crystal	space group	method	remark	Pugh ratio (K/G)	longitudinal wave velocity [km s⁻¹]	transverse speed of sound [km s⁻¹]	Debye-averaged speed of sound [km s⁻¹]	Debye temperature θD [K]	minimum phonon thermal conductivity [W m⁻¹ K⁻¹]
TaCu₅Zn₄	P4/mmm	DFT-r2SCAN	metallic, and in good metals electrons carry most of the heat	2.91	4.67	2.27	2.55	323	0.93
Y₂GaS	Cmcm	DFT-r2SCAN	metallic, and in good metals electrons carry most of the heat	1.54	5.51	3.25	3.60	379	0.84